Simulation summary

| crystal | space group | case | theory | result |
|---|---|---|---|---|
| FeB-type titanium monosilicide | - | aluminum-on-silicon substitution (AlSi), 1 in 16 | DFT-PBE | DOS within ~0.4 eV of EF 0.441 states/eV per atom |
| SnReS₄ | P-6m2, #187 | neutral vacancy on the sulfur sublattice (VS) (next to 3 Sn), 24-atom cell | r²SCAN+rVV10 | DOS within ~0.4 eV of EF 0.443 states/eV per atom |
| MnNiP | P-62m, #189 | carbon-on-phosphorus substitution (CP) (next to 3 Mn and 6 Ni), 1 in 9 | DFT-PBE | DOS within ~0.4 eV of EF 0.609 states/eV per atom; spin polarisation in the vicinity of the Fermi level -51.27 %; total spin magnetic moment of the cell 20.82 μ_B; maximum local spin moment 2.510 μ_B |
| CaZn₂Sb₂ | P-3m1, #164 | silicon-on-antimony substitution (SiSb), 1 in 12 | DFT-PBEsol | DOS within ~0.4 eV of EF 0.112 states/eV per atom |
| WTaO₄ | P-42₁m, #113 | - | optB88-vdW | DOS within ~0.4 eV of EF 0.370 states/eV per atom |
| NbWSTe₃ | P3m1, #156 | - | DFT (r2SCAN) | DOS within ~0.4 eV of EF 0.478 states/eV per atom |
| MgAgSb | I-4m2 | under +1.2% of biaxial strain in the (001) plane | TPSS | DOS within ~0.4 eV of EF 0.153 states/eV per atom |
| Cu₇Zn | P2/m, #10 | - | DFT (r2SCAN) | DOS within ~0.4 eV of EF 0.293 states/eV per atom |
| Hf2ZrTiSe8 | P-3m1 | - | DFT (LDA) | DOS within ~0.4 eV of EF 0.245 states/eV per atom |
| RhCu₅Al₆ | Pmmm, #47 | neutral rhodium on the copper site (RhCu) (next to 8 Al and 6 Cu), 24-atom cell | DFT (r2SCAN) | DOS within ~0.4 eV of EF 0.233 states/eV per atom |
| ordered Hf₀.₅ZrTi₀.₅N | Amm2, #38 | boron-on-nitrogen substitution (BN) (next to 2 Hf, 2 Ti and 2 Zr), 1 in 8 | DFT-PBEsol | DOS within ~0.4 eV of EF 0.531 states/eV per atom |
| TaW₃S₆Te₂ | P3m1, #156 | neutral tellurium on the sulfur site (TeS) (site 3 of 6), 36-atom cell | PBE+D3(BJ) | DOS within ~0.4 eV of EF 0.236 states/eV per atom |